Task: estimate the RPBE//rev-vdW-DF2 result for the reaction CHC* → CH* + C* on Ru(0001) precovered with 3.9 CN per nm² (A = 1.02 nm²).
Answer: reaction barrier measured from the adsorbed reactant 1.06 eV, Ea of the reverse step, with the products adsorbed apart as the reference 1.06 eV and transition-state energy relative to that on the clean surface, both referenced to the gas phase 0.64 eV

Task: estimate the rev-vdW-DF2 result for CH₃C(CH₂)O(a) → CH₃C(CH)O(a) + H(a) on the Mo(110) facet (remark: this method missed its lab check).
Answer: reaction barrier measured from the adsorbed reactant 0.44 eV